Q: What does LDA give for Sr$_2$AuSb (space group Fm-3m)?
A: The compression modulus is 49 GPa.